r2SCAN+rVV10 predicts that a shorted capacitor of polar (Pca21) Hf0.5Zr0.5O2 (111) between Pt(111) electrodes (6 cation planes thick, ordered alloy, fcc Pt strained to fit the film, abrupt single-domain model, polarization counted from cubic fluorite, with Al in place of all the outermost cations and 1/2 O removed for each outermost cation at its top interface, polarized toward the top interface, at the interface that the polarization points away from) (remark: not checked against measurements; an electrode reconstructed) has an areal density of contacts from the film's O to the electrode's Pt of 6.6 per nm², a shortest length of contacts from the film's O to the electrode's Pt of 2.01 Å, a mean length of contacts from the film's O to the electrode's Pt of 2.11 Å, an areal density of contacts from the film's Hf to the electrode's Pt of 13.3 per nm², a shortest length of contacts from the film's Hf to the electrode's Pt of 3.06 Å and a mean length of contacts from the film's Hf to the electrode's Pt of 3.46 Å.
r2SCAN+rVV10 gives a shorted FeCAP made of (001)-oriented Pca21 Hf<sub>0.5</sub>Zr<sub>0.5</sub>O<sub>2</sub> and (111)-oriented, titanium-terminated TiN electrodes (8 cation planes thick, ordered alloy, rock-salt TiN strained to fit the film, abrupt single-domain model, polarization counted from cubic fluorite, with Pt in place of the metal of the electrode's first plane at its top interface, polarized away from the top interface, at the interface that the polarization points away from) (remark: not checked against measurements; an electrode reconstructed; the film became distorted at an interface; the film reconstructed here) an areal density of contacts from the film's O to the electrode's Pt of 7.6 per nm², a shortest length of contacts from the film's O to the electrode's Pt of 2.00 Å, a mean length of contacts from the film's O to the electrode's Pt of 2.02 Å, an areal density of contacts from the film's Hf to the electrode's Pt of 11.4 per nm², a shortest length of contacts from the film's Hf to the electrode's Pt of 2.74 Å and a mean length of contacts from the film's Hf to the electrode's Pt of 3.46 Å.